Calculated properties

| Compound | Space group | Theory | Result |
|---|---|---|---|
| Sc5Rh2PdIn2 | P4/mbm | r²SCAN | occupation n_3d per Sc atom 1.8; barycentre of the filled part of the Sc 3d band referenced to the Fermi energy -2.09 eV; occupation n_4d per Rh atom 8.4; barycentre of the filled part of the Rh 4d band referenced to the Fermi energy -2.88 eV; occupation n_4d per Pd atom 9.3; barycentre of the filled part of the Pd 4d band referenced to the Fermi energy -3.66 eV |
| hexagonal Zr3NiPdAuAl3 | P-6 | r²SCAN | occupation n_5d per Au atom 9.4; barycentre of the filled part of the Au 5d band referenced to the Fermi energy -5.69 eV; occupation n_3p per Al atom 2.5; barycentre of the filled part of the Al 3p band referenced to the Fermi energy -3.02 eV |
| orthorhombic CaNiAs2 | Cmcm | r²SCAN | occupation n_3d per Ni atom 8.9; barycentre of the filled part of the Ni 3d band referenced to the Fermi energy -2.29 eV; occupation n_4s per As atom 1.8; barycentre of the filled part of the As 4s band referenced to the Fermi energy -11.44 eV; occupation n_4p per As atom 3.9; barycentre of the filled part of the As 4p band referenced to the Fermi energy -3.77 eV |
| MgNi2O4 | Cm | r2SCAN+U | occupation n_3d per Ni atom 8.0; DOS-weighted average of E − E_VBM over occupied Ni 3d states -3.96 eV; occupation n_2p per O atom 5.1; DOS-weighted average of E − E_VBM over occupied O 2p states -3.69 eV |
| Mg3ZrAg4 | P4/mmm | r²SCAN | occupation n_4d per Zr atom 3.2; barycentre of the filled part of the Zr 4d band referenced to the Fermi energy -1.63 eV; occupation n_4d per Ag atom 9.8; barycentre of the filled part of the Ag 4d band referenced to the Fermi energy -5.29 eV |
| orthorhombic Mn4AuZnN2 | Amm2 | r²SCAN | occupation n_3d per Mn atom 5.5; barycentre of the filled part of the Mn 3d band referenced to the Fermi energy -3.22 eV; occupation n_5d per Au atom 9.7; barycentre of the filled part of the Au 5d band referenced to the Fermi energy -4.90 eV; occupation n_3d per Zn atom 10; barycentre of the filled part of the Zn 3d band referenced to the Fermi energy -7.43 eV |
| monoclinic C13H18BrNO | P21 | r2SCAN+rVV10 | occupation n_2p per N atom 3.5; DOS-weighted average of E − E_VBM over occupied N 2p states -3.75 eV; occupation n_4p per Br atom 5.0; DOS-weighted average of E − E_VBM over occupied Br 4p states -2.32 eV |
| monoclinic Co3(C4O4)2(OH)2 | C2/m | r²SCAN | occupation n_3d per Co atom 7.2; DOS-weighted average of E − E_VBM over occupied Co 3d states -2.31 eV; occupation n_1s per H atom 0.3; DOS-weighted average of E − E_VBM over occupied H 1s states -8.21 eV; occupation n_2p per C atom 2.2; DOS-weighted average of E − E_VBM over occupied C 2p states -7.01 eV |
| tetragonal Sr5InGe2 | I4/mcm | r²SCAN | occupation n_5s per In atom 1.7; barycentre of the filled part of the In 5s band referenced to the Fermi energy -4.99 eV; occupation n_5p per In atom 3.4; barycentre of the filled part of the In 5p band referenced to the Fermi energy -0.77 eV; occupation n_4s per Ge atom 1.7; barycentre of the filled part of the Ge 4s band referenced to the Fermi energy -7.60 eV |
| monoclinic YNb2O6 | C2/m | r²SCAN | occupation n_4d per Y atom 1.1; barycentre of the filled part of the Y 4d band referenced to the Fermi energy -6.37 eV; occupation n_4d per Nb atom 2.7; barycentre of the filled part of the Nb 4d band referenced to the Fermi energy -6.70 eV; occupation n_2p per O atom 4.9; barycentre of the filled part of the O 2p band referenced to the Fermi energy -6.08 eV |
| triclinic C12H10F3N3O | P-1 | r2SCAN+rVV10 | occupation n_2p per C atom 2.6; DOS-weighted average of E − E_VBM over occupied C 2p states -4.98 eV; occupation n_1s per H atom 0.7; DOS-weighted average of E − E_VBM over occupied H 1s states -5.54 eV; occupation n_2p per O atom 4.7; DOS-weighted average of E − E_VBM over occupied O 2p states -2.78 eV |
| hexagonal Nb3Se4 | P63/m | r²SCAN | occupation n_4d per Nb atom 4.2; barycentre of the filled part of the Nb 4d band referenced to the Fermi energy -2.63 eV; occupation n_4p per Se atom 4.4; barycentre of the filled part of the Se 4p band referenced to the Fermi energy -3.90 eV |